Benchmark for YIrSi (Pnma)

Band gap. Calculations give 0.00 eV with DFT (r2SCAN), 0.00 eV with TASK, 0.00 eV with HSEsol, 0.00 eV with r2SCAN+SOC, 0.00 eV with DFT (LDA), 0.00 eV with DFT (PBEsol), 0.00 eV with hybrid DFT (HSE06), 0.00 eV with DFT (PBE) and 0.00 eV with r2SCAN+rVV10. In the lab it is 0 eV (a metal, no gap).

Superconducting temperature. Calculations give 0 K with Eliashberg theory (on r2SCAN's linear response, with PBEsol's spin-orbit correction), by isotropic Eliashberg theory. Experiment gives 2.7 K.